First-principles data

[r²SCAN+rVV10] ordered GaAs0.4Sb0.6 (I-4m2), (100) slab, d_slab = 6.3 Å: ionization potential = 4.78 eV
[r²SCAN] SnTiHfS6 (Cm), 2D sheet, 2L (remark: doubtful): ionization potential = 6.75 eV
[GGA-PBEsol] AuAgCs2Cl2Br4 (I4/mmm), (100) slab, d_slab = 7.5 Å: ionization potential = 6.25 eV
[LAK] half-Heusler PdZrGe, (110) slab, d_slab = 4.3 Å: ionization potential = 4.04 eV
[HSE] half-Heusler CoNbGe, (110) slab, d_slab = 14.0 Å: ionization potential = 4.38 eV
[r²SCAN] Al2GaAs3 (P3m1), (11-20) slab, d_slab = 4.0 Å: ionization potential = 5.78 eV
[GGA-PBEsol] pyroxene ZnCaGe2O6, (001) slab, d_slab = 5.2 Å (remark: doubtful: this method may have relaxed the cell to another structure than the given one): ionization potential = 6.63 eV
[OFR2] diphosphorus trisulfide (Pmn21), 2D sheet, 2L: ionization potential = 6.03 eV
[GGA-PBEsol] CsO3Br (R3m), (11-20) slab, d_slab = 12.9 Å: ionization potential = 6.59 eV
[GAM] AlGaSe3 (C2/m), 2D sheet, 1L: ionization potential = 6.04 eV
[r²SCAN] ordered In0.2Ga0.8As0.4Sb0.6 (R3m), (11-20) slab, d_slab = 6.4 Å: ionization potential = 4.98 eV
[r²SCAN] AlGa4N2P3, (11-20)-oriented film, film thickness ~7 Å, plane indexed on the ordered lattice: ionization potential = 5.63 eV
[GGA-PBEsol] strontium orthovanadate (C2), (100) slab, d_slab = 13.1 Å: ionization potential = 5.67 eV
[GGA-PBEsol] Cd3Se2Te (Imm2), (100) slab, d_slab = 13.2 Å: ionization potential = 5.53 eV
[HLE17] ordered InP0.5As0.5 (Pmc21), (010) slab, d_slab = 14.6 Å: ionization potential = 6.08 eV
[vdW-DF3-opt1] PtSrH4 (Immm), (001) slab, d_slab = 10.5 Å: ionization potential = 6.09 eV